{"compound": "Ga3Ir2Ca", "space_group": "Cmcm", "method": "r2SCAN", "quadrupole coupling size (Ir) [MHz]": 399, "highest NQR line (Ir) [MHz]": 204}
{"compound": "ZnPtPdTi", "space_group": "I-4m2", "method": "r2SCAN", "quadrupole coupling size (Pd) [MHz]": 22.3, "highest NQR line (Pd) [MHz]": 6.70, "field gradient Vzz (Pt) [×10²¹ V/m²]": -8.34, "field gradient's asymmetry (Pt)": 0.00}